First-principles data

| Formula | Case | Theory | Remark | Shortest centre–ligand Si–F bond distance [Å] | Maximum centre-to-ligand Si–F distance [Å] | Shortest centre–ligand Si–N bond distance [Å] | Maximum centre-to-ligand Si–N distance [Å] | min ∠F-Si-F [degrees] | Largest ∠F–Si–F [degrees] |
|---|---|---|---|---|---|---|---|---|---|
| gaseous SiF3(iPr-amd)⁻ | doublet, anion of: (N,N'-diisopropylacetamidinato)trifluorosilane | ωB97X-D3(BJ) | the ion is at best metastable | 1.646 | 1.679 | 1.776 | 1.845 | 92 | 107 |